Crystal, Symmetry, Functional, Energy of mixing from InGa3As2P2 and InAl3As2P2 in the Pmm2 structure [meV/atom]
InAl2GaAs2P2, #25, PET-OMat-S (machine-learned potential), -0.517